formula & system & theory & remark & IR intensity per cell with the field normal to the surface [km/mol] \\
\hline
low-cristobalite SiO$_2$(101) (single-silanol coverage: 4.9 nm⁻²) & band of the rock of CH2 bonded to two C (mixed with the Si-O stretch of OH bonded to Ir and Si; bend of CH bonded to two C and Ir; the 2nd highest in wavenumber of 5 such; one mode per cell) at the reacting site after the step O-H* + Ir(EtCp)(cod) → O-Ir(cod)* + EtCpH (cod = 1,5-cyclooctadiene), slab model with a cell area of 1.6 nm² & GGA-PBEsol & not checked against measurements; another conformer than in r2SCAN+rVV10; the product may have lower forms & 0.2 \\